Calculated properties

When La2AlGe2 (space group C2/c) is calculated with r²SCAN, the volume is 24.6 Å³/atom. We ran r²SCAN+rVV10 on beryllium arsenide (Be$_{3}$As$_{2}$) (space group Ia-3) and found that its volume is 14.8 Å³/atom. We ran r²SCAN+rVV10 on Bi$_{8}$HgCd$_{7}$Se$_{20}$ (space group P3m1) (spin polarisation off) and found that its volume is 26.2 Å³/atom. When Sr3PbO4 (space group Pmn21) is calculated with r²SCAN, the volume is 17.5 Å³/atom. When Ba7Sr8YO2(O2)15 (space group P1) is calculated with r²SCAN, the volume is 15.6 Å³/atom. When Ca$_{2}$Au$_{3}$Sb (space group Pmm2) is calculated with r²SCAN, the volume is 23.3 Å³/atom. When 1T-chromium diselenide is calculated with vdW-DF-cx, the volume is 19.3 Å³/atom. We ran r²SCAN on Bi$_{25}$VO$_{40}$ (space group C2) and found that its volume is 16.6 Å³/atom.